aqueous [Ru(C2H7NO)2(H2O)2]²⁺, octahedral, singlet, ligand bound by 2 alcohol OH and 2 amine N, protonated at coordinated alcohol O ×2; ligand, in any protonation state: ethanolamine by ωB97M-V/SMD//B3LYP-D4 with no outer waters => Wiberg bond order from Ru to the ligand's amine N 0.44, lowest Wiberg bond order from Ru to the ligand's alcohol OH 0.24, highest Wiberg bond order from Ru to the ligand's alcohol OH 0.29, lowest Wiberg bond order from Ru to water 0.23, highest Wiberg bond order from Ru to water 0.28